Simulation summary

## B4P3As (R3m)
GFN1-xTB (tight binding) results
bulk modulus B: 161 GPa